Calculated properties

## hexagonal La2O3 (P-3m1), N on O's site, net spin 0 μB at charge +7 and 1 μB at charge +6, in a metastable form at charge +7
HISS results
remark: it has rearranged away from the named sites; a lower electronic state was found; one charge is never the lowest (negative U); an unsure charge correction; such values missed their lab check
vertical emission energy for radiative electron capture at charge state +7: 3.78 eV

## C1 Nb1 (Fm-3m), vacancy-mediated Si diffusion, substitutional on the Nb site, paired with V_Nb
DFT-r2SCAN results
remark: not checked against measurements; activation energies built on it missed their lab check
migration energy for three-dimensional diffusion: 3.91 eV
peak energy of the highest impurity–vacancy exchange step, measured from the most strongly bound impurity–vacancy pair: 1.10 eV

## perovskite-phase CaTiO3 with 1 zinc and 2 tantalum co-substituted for titanium in every 8 formula units, minimum-energy configuration among those sampled, fully optimized, P1 symmetry, a ≤ b ≤ c in pseudocubic notation
DFT-PBEsol results
remark: not checked against measurements; the cell is polar, so this may be a frozen ferroelectric's response; includes local shifts around the defects
ionic polarization P_ion (nominal charges): 5.0 μC/cm²

## aqueous oxidation of the Si-Si bond of SiH(OSiH3)2-SiH3 (a cluster model of silicon's native oxide) by H2O2 with F⁻, stepwise oxidation mechanism, with 3 additional explicit waters, etchant as a preformed complex at 1 M
ωB97M-V/SMD//B3LYP-D4 results
remark: this method missed its lab check
free energy of the pre-reaction complex with respect to the isolated reactants at 25 °C: 32.4 kJ/mol
G(TS1) − G(separated reactants) for Si–O bond formation with H transfer at 25 °C: 44.4 kJ/mol
ΔGIM relative to the sum of the isolated reactants (adduct intermediate, T = 25 °C): 36.5 kJ/mol
ΔG(isolated reactants → TS2) at 25 °C (Si-O forms while Si-Si and O-O break in TS2): 73.4 kJ/mol
product-complex free energy at 25 °C, referenced to the free reactants: -515.4 kJ/mol

## amorphous Ga2O3 (a-Ga2O3), O atom (neighbours Ga at 1.86 Å (which has 5 O), Ga at 1.92 Å (6 O), Ga at 1.95 Å (5 O)), defect-free quenched configuration #7
DFT-r2SCAN results
remark: not checked against measurements; a learned potential made the glass
initial-state ΔBE(O 1s) vs. the O mean in the defect-free film: -0.95 eV

## amorphous phase of In-Ga-Zn-O with 3:2:1 cation stoichiometry, O atom (bonded to 2 In, 1 Ga and 1 Zn; to 1 In, 1 Ga and 1 Zn without the defect; 3.46 Å from the defect) at an O vacancy holding one H (charge +1; as H on metal; the missing O was bonded to 1 In and 2 Ga; nearest metals Ga at 1.7 Å, Ga at 2.1 Å, In at 2.5 Å, Ga at 3.0 Å and Zn at 3.6 Å)
DFT-r2SCAN results
remark: not checked against measurements; a learned potential made the glass; without the cell's charged background, about 0.2 eV higher per unit of positive charge; with the core hole its sign may differ
initial-state ΔBE(O 1s) vs. the O mean in the defect-free film: 0.42 eV
O 1s binding energy shift in the initial-state approximation, relative to the same atom without the defect: 0.03 eV

## low-density amorphous InGaZnO4 (4.75 g/cm³), Zn atom (neighbours O at 1.93, 2.01 and 2.08 Å; H at 1.58 Å; nearest metal Zn at 3.07 Å; 1.58 Å from the defect) at two interstitial H from a split H2 (charge 0; as one H on metal and a hydroxyl; the metals nearest to either H are Zn at 1.6 Å, Ga at 2.5 Å, Zn at 2.5 Å, Ga at 3.2 Å and In at 3.7 Å)
HSE06 ΔSCF on r2SCAN geometries results
remark: not checked against measurements; a learned potential made the glass
Zn 2p binding energy relative to the average for zinc in the defect-free film: -0.54 eV

## a C dangling bond (backed by three Si, a C adatom over a second-layer C) with added NH2 near the interface of SiO2 on the polar faces of 4H-SiC, 0.4 Å into the amorphous SiO2 from interface 1, the Si face, (0001), of 4H-SiC against SiO2
DFT-r2SCAN results
remark: one site in one model; a lower structure may be missing; the passivant also bonds to other atoms; the defect moves or rebonds away from this site; the same calculation in HSE06 missed its lab check
thermodynamic charge-state transition energy (+2/+1) measured from the valence band top of 4H-SiC: 0.57 eV